DFT results

crystal & symmetry & system & method & remark & result \\
\hline
a-WO₃ (4.1 OH/nm², model of W native oxide) vs. a-HfO₂ (6.7 OH/nm²) & - & initial uptake of MoO2Cl2 after the inhibitor (dimethylamino)trimethylsilane (100 Pa; a layer with a one-molecule gap in each cell wherever it stays), precursor at 10 Pa & transition-state theory on rev-vdW-DF2//r2SCAN+rVV10 (no better than guessing on published processes) & this method missed its lab check on sticking probabilities; first steps on ideal surfaces, not a film's selectivity; one patch of a glass that a learned potential made; this approach missed its lab check on selectivity; uptake on oxidised W may be too low & log10 of the uptake rate on oxidised W over that on HfO2 (250 °C) -12.0 \\
methylated amorphous SiO₂ with 2.8 Si-CH₃/nm² and 1.4 OH/nm² (model of SiOCH) & - & (ethylcyclopentadienyl)(pyrrolyl)ruthenium adsorbed on a full inhibitor layer of acetic acid (bound by AcOH + OH* → C2H3O2* + H2O; 0.7 per nm²), 1.45 nm² cell & transition-state theory on ωB97M-V//r2SCAN+rVV10 & not checked against measurements; one patch of a glass that a learned potential made; the slab may have a lower form; with estimated vibrations & Arrhenius activation energy of molecular desorption (250 °C) 0.62 eV; log10 of the rate constant of molecular desorption in s⁻¹ (150 °C) 10.5; log10 of the rate constant of molecular desorption in s⁻¹ (250 °C) 11.9; log10 of the rate constant of molecular desorption in s⁻¹ (350 °C) 12.9 \\
LaIrP & I41md & r2SCAN structure & HSE06 + Boltzmann transport with a constant mean free path & not checked against measurements & transverse orbital magnetoresistance Δρ/ρ (averaged over three axes, with field times mean free path at 100 T nm) 1.9 %; transverse orbital magnetoresistance Δρ/ρ (averaged over three axes, with field times mean free path at 1000 T nm) 44 %; longitudinal orbital magnetoresistance Δρ/ρ (averaged over three axes, with field times mean free path at 100 T nm) 0.51 %; longitudinal orbital magnetoresistance Δρ/ρ (averaged over three axes, with field times mean free path at 1000 T nm) 9.8 % \\
decomposition of adsorbed NH₂NH to adsorbed NH₂N and adsorbed H on the nitrogen-terminated (101̄1) face of ε-TaN & - & - & harmonic transition-state theory on r2SCAN+rVV10//rev-vdW-DF2 & the same calculation in rev-vdW-DF2 missed its lab check on barriers & log10 of the forward rate constant in s⁻¹ (200 °C) 5.0; log10 of the forward rate constant in s⁻¹ (300 °C) 6.4; log10 of the forward rate constant in s⁻¹ (400 °C) 7.4; log10 of the backward rate constant in s⁻¹ (300 °C, per site at unit coverages) -2.2 \\
Ni₄N & Pm3̄m & - & RPBE//rev-vdW-DF2 & not checked against measurements & harmonic free energy of formation at 200 °C (from solid Ni and N2 gas at 1 bar) 0.210 eV/atom; harmonic free energy of formation at 300 °C (from solid Ni and N2 gas at 1 bar) 0.220 eV/atom; harmonic free energy of formation at 400 °C (from solid Ni and N2 gas at 1 bar) 0.229 eV/atom \\
BN & F4̄3m & Ta_{B} center & DD-RSH-CAM & - & distance from the Ta atom to its nearest neighbour, N (charge +2) 1.84 Å; displacement of the Ta atom from the lattice site (charge +2) 0.03 Å; distance from the Ta atom to its nearest neighbour, N (charge +1) 1.87 Å; displacement of the Ta atom from the lattice site (charge +1) 0.03 Å; distance from the Ta atom to its nearest neighbour, N (charge 0) 1.90 Å; displacement of the Ta atom from the lattice site (charge 0) 0.02 Å \\
amorphous InGaZnO4 of low density (5.53 g/cm³) & - & O atom (bonded to 2 In and 1 Zn at 1.97 to 2.07 Å), defect-free, quenched sample 6 & r2SCAN with semicore states & such values missed their lab check; a learned potential made the glass & quadrupole coupling C_Q of ¹⁷O 4.79 MHz \\
amorphous In-Ga-Zn oxide (In:Ga:Zn = 4:1:1) & - & O atom (bonded to 3 In and 1 Ga; 2.88 Å from the defect) at interstitial H (charge -1; as H on metal; nearest metals In at 1.8 Å, In at 2.0 Å, In at 2.9 Å, In at 3.0 Å and Ga at 3.0 Å) & r²SCAN & not checked against measurements; a learned potential made the glass; usually not the lowest form at this charge; without the cell's charged background, about 0.2 eV higher per unit of positive charge; with the core hole its sign may differ & initial-state O 1s binding-energy shift (relative to its element's mean in the defect-free film) 0.10 eV; initial-state O 1s binding-energy shift (relative to the same atom without the defect) 0.07 eV \\